First-principles data

With DFT-r2SCAN, we obtain for tetragonal ordered InP0.2Sb0.8 in I-4, No. 82 a ρ of 5.486 g/cm³, an average nearest-neighbor distance ⟨d_NN⟩ of 2.705 Å, an a of 10.14 Å, a unit-cell parameter c of 6.423 Å and an average distance from the In site to its 4 nearest neighbors of 2.783 Å.

With DFT-r2SCAN, we obtain for monoclinic Ga2S2Te in Cc, No. 9 (uniaxial strain ε = +3% along [100]) (remark: without LO-TO splitting) an ω_max(Γ) of 385 1/cm.

With DFT-PBEsol, we obtain for orthorhombic KNa2P (potassium sodium phosphide) in Pmmn, No. 59 a Voigt–Reuss–Hill shear modulus of 10.78 GPa, a Young's modulus (Voigt–Reuss–Hill average) of 26.80 GPa, a Poisson's ratio from the Hill-averaged bulk and shear moduli of 0.243, a longitudinal sound velocity v_l (polycrystalline) of 4.260 km/s and a speed of sound (shear waves, polycrystal) of 2.483 km/s.

With rVV10, we obtain for monoclinic VB2F8 in C2/m, No. 12 a lowest zone-center optical phonon frequency (negative if imaginary) of 77.21 1/cm.

Calculations on monoclinic KAlS2 (potassium aluminum sulfide) in C2/c, No. 15 with DFT-PBEsol yield a Voigt–Reuss–Hill shear modulus of 9.65 GPa, a Young's modulus (Voigt–Reuss–Hill average) of 24.53 GPa, a Poisson's ratio from the Hill-averaged bulk and shear moduli of 0.271, a longitudinal sound velocity v_l (polycrystalline) of 3.860 km/s, a speed of sound (shear waves, polycrystal) of 2.163 km/s and a Debye temperature Θ_D from the average sound velocity of 241.3 K.

With DFT-PBEsol, we obtain for trigonal BaMg2SbBi in P3m1, No. 156 (remark: doubtful) a mean electronic dielectric constant ε_∞ of 11.80, a Tr(κ_L)/3 at 300 K of 4.314 W/(m·K), a κ_L perpendicular to c at 300 K of 4.585 W/(m·K), a κ_L,c(300 K) of 3.772 W/(m·K), an average κ_L at 300 K (isotopically pure) of 4.364 W/(m·K) and a long-wavelength index of refraction (isotropic average) of 3.435.

With DFT-r2SCAN, we obtain for tetragonal Ni-Cu-Al compound Ni2Cu2Al in I4/mmm, No. 139 (-1% (001) biaxial strain) a lowest zone-center optical phonon frequency (negative if imaginary) of 162.4 1/cm.

Calculations on rhombohedral Hf2AuC (hafnium gold carbide) in R3m, No. 160 (keeping the Nb2AuC lattice) with DFT-r2SCAN yield an average nearest-neighbor distance ⟨d_NN⟩ of 2.375 Å and an average distance from the Hf site to its 3 nearest neighbors of 2.220 Å.

With DFT-HSE06, we obtain for rhombohedral PbAs2Te4 in R-3m, No. 166 (keeping the GeAs2Te4 lattice) a calculated band gap of 0.52 eV.

With DFT-PBEsol, we obtain for monoclinic SnGe4S2Te3 in Cm, No. 8 an electron effective mass m* of 0.12 m_e.

Calculations on triclinic LaIn2AuO6 (lanthanum indium gold oxide) in P-1, No. 2 with DFT-HSE06 yield a formation enthalpy of -1.63 eV/atom.

With DFT (LDA), we obtain for GaAl2N2P in P3m1 (-1.5% uniaxial strain along [11-20]) a mean density of states in a window of roughly ±0.2 eV centred on E_F of 0.095 states/eV per atom, a strain energy of 1.768 meV atom⁻¹ and a σ (uniaxial, tension positive) of -2.705 GPa.